Simulation summary

ZrTi6N7 (space group #12) (+1.6% biaxial strain in the (001) plane) was studied in PBEsol, where its density of states within about 0.4 eV of the Fermi level equals 0.411 states/eV per atom, its energy relative to the unstrained cell equals 8.605 meV/atom and its mean in-plane stress, positive in tension equals 8.694 GPa.
Sr2HfZrO6 (space group #127) (-1.2% biaxial strain in the (001) plane) was studied in PET-OMAD-S (machine-learned potential), where its volume equals 13.3 Å³/atom.
Within r²SCAN, Heusler Ru2TiSn (space group #225) is found to have a bulk modulus of 228 GPa.
Within revPBE, Pt3IrAl4 (space group #146) is found to have a density of states within about 0.2 eV of the Fermi level of 0.450 states/eV per atom.
Mg2ZnO3 (space group #12) (-2% biaxial strain in the (010) plane) was studied in PBE, where its lattice constant a equals 5.140 Å, its lattice constant b equals 9.189 Å, its lattice constant c equals 5.131 Å, its density equals 4.712 g/cm³, its mean distance to the nearest neighbour equals 2.088 Å and its shortest distance from Zn to its first shell of neighbours equals 2.124 Å.
Within LAK, YInAlN3 (space group #38) (remark: doubtful) is found to have a hole mass (harmonic mean over directions) of 0.621 m_e.
Sn5Ge3 (space group Cm) (on the lattice of Sn5Si3) was studied in rSCAN, where its calculated band gap equals 0.00 eV.
Within r²SCAN, Zr3TiO6Te2 (space group Pm) (+0.8% biaxial strain in the (010) plane) is found to have a volume of 17.1 Å³/atom.